hydroxylated α-cristobalite SiO2(101) (single silanols, 4.9 OH/nm²), Mo atom (in a molecule with no bond to the surface; bonded to 4 N) of intact adsorbed Mo(NtBu)2(NMe2)2, adsorption density 0.61 nm⁻² / PBEsol ΔSCF on r2SCAN+rVV10 geometries (remark: not checked against measurements; less sure for a transition metal in a compound) / core-level Mo 3d5/2 binding-energy shift (relative to Mo bonded to 4 N in gaseous Mo(NtBu)2(NMe2)2): 0.85 eV
6L MoS2 stack with AbA BcB AbA CaC AbA BcB stacking, site order: bottom to top, uppercase = anion / HSE06 on r2SCAN+rVV10 geometries (remark: not checked against measurements) / share of the CBM partial charge density in layer 5 from the bottom: 0.00 % / share of the CBM partial charge density in layer 6 from the bottom: 0.00 %
zinc-blende boron nitride, Cl at the N position, 1e20 neutral defects per cm³ at 300 K, in the relaxation time approximation / PBEsol (partly with r2SCAN force constants) + T-matrix and Boltzmann transport (remark: the same calculation in r2SCAN missed its lab check; from a small supercell, whose images affect the defect strongly) / phonon frequency at 50% thermal conductivity accumulation: 5.3 THz / phonon mean free path Λ corresponding to a normalized cumulative thermal conductivity of 50%: 610 nm
hafnium(IV) silicate (space group I4_1/amd, tetragonal), Co at the Hf position, net magnetization 6 μB (q = +1), 5 μB (q = 0) / HSE06 + one-dimensional multiphonon theory (remark: the same atoms are lower as another defect; the spin is unsure; the carrier changes its orbital on the way; a real capture probably passes through an excited state; from an extrapolated curve; such values missed their lab check badly, and real capture can be far faster) / σp (direct multiphonon, 300 K, q = 0): 6.4e-16 cm² / σp (direct multiphonon, 150 K, q = 0): 1.2e-16 cm² / σp (direct multiphonon, 450 K, q = 0): 1.5e-15 cm² / nonradiative hole capture coefficient at 300 K, direct multiphonon emission, for a centre initially in charge state 0: 3.9e-09 cm³/s / local Arrhenius activation energy of the cross-section for capturing a hole at charge 0, near 300 K: 0.06 eV
gaseous IrH(PF3)3, name: hydridotris(trifluorophosphine)iridium / G0W0@ωB97X-D3(BJ)//ωB97X-D3(BJ) (remark: not checked against measurements) / BE of occupied level 1 (levels counted from the highest, degeneracies grouped): 8.7 eV / BE of occupied level 2 (levels counted from the highest, degeneracies grouped): 9.7 eV / BE of occupied level 3 (levels counted from the highest, degeneracies grouped): 11.0 eV / BE of occupied level 4 (levels counted from the highest, degeneracies grouped): 11.3 eV / BE of occupied level 5 (levels counted from the highest, degeneracies grouped): 12.9 eV / BE of occupied level 6 (levels counted from the highest, degeneracies grouped): 14.7 eV
thermal ALD of NiAl on Al-terminated NiAl(100) from Ni(EtCp)2, then AlCl3, then H2, doses: 10 Pa for 2 s then 100 Pa for 10 s then 100 Pa for 10 s, with 5 s purges / a mean-field microkinetic model on r2SCAN+rVV10//rev-vdW-DF2 (worse than guessing on published processes) (remark: this model missed its lab check; the model has no sink for the precursor's carbon, so any that stays limits growth; no growth of NiAl, with solid C favoured; that may be false, as this functional puts deposition too far uphill) / net growth per cycle of aluminum at a deposition temperature of 300 °C: 0.036 atoms/nm² / net growth per cycle of nickel at a deposition temperature of 300 °C: 0.040 atoms/nm²
wurtzite AlN (space group P63mc), Ru on Al's site, charge -1, spin 1, about C3v symmetry, nucleus: Al with 4 N at 1.85 to 1.92 Å, 2.92 Å from the atom with the most spin, mean of 3 alike / r2SCAN on HSE06 geometries (remark: the ground state is unsure; the isotropic part lacks core polarization) / ²⁷Al isotropic hyperfine coupling constant: -1.17 MHz / ²⁷Al dipolar hyperfine coupling b (A∥ = a_iso + 2b): 0.75 MHz
layered hexagonal AlN co-doped with 16.7 cat% Mg and 16.7 cat% Sn, held flat, fully relaxed Al32Mg8Sn8N48 supercell, one special quasi-random structure / PBEsol (remark: not checked against measurements) / unit-cell edge length a: 3.407 Å / unit-cell parameter c: 4.332 Å